compound	space group	functional	remark	result
CoCuBi intermetallic	F-43m	PET-OMat-S (machine-learned potential)	doubtful: the cell is unstable against strain in DFT	elastic constant C11 76.72 GPa; elastic constant C12 97.79 GPa; elastic constant C44 -3.09 GPa
NbMoRuPt intermetallic	F-43m	PET-OMat-S (machine-learned potential)	-	elastic constant C11 179.9 GPa; elastic constant C12 242.6 GPa; elastic constant C44 95.98 GPa
palladium silicide Pd5Si	P-62m	PET-OMat-S (machine-learned potential)	-	elastic constant C11 173.1 GPa; elastic constant C12 203.0 GPa; elastic constant C13 142.4 GPa; elastic constant C33 247.3 GPa; elastic constant C44 -5.02 GPa
scandium arsenide Sc3As4	I-43d	PET-OMat-S (machine-learned potential)	-	elastic constant C11 77.34 GPa; elastic constant C12 91.04 GPa; elastic constant C44 -37.78 GPa